{"compound": "a single W adatom on Al(111) under 1.5% of biaxial tension", "method": "PBEsol", "remark": "not checked against measurements", "hopping diffusion barrier in the easiest direction [eV]": 0.544, "barrier for exchange with a surface atom [eV]": 0.125}